Simulation summary

crystal	system	method	distance from the Co atom to its nearest neighbour, Se (charge 0) [Å]	displacement of the Co atom from the lattice site (charge 0) [Å]	distance from the Co atom to its nearest neighbour, Se (charge -1) [Å]	displacement of the Co atom from the lattice site (charge -1) [Å]	distance from the Co atom to its nearest neighbour, Se (charge -2) [Å]	displacement of the Co atom from the lattice site (charge -2) [Å]
2H-MoSe₂	Co substitutional on Mo	DD-RSH-CAM	2.54	0.11	2.54	0.01	2.54	0.03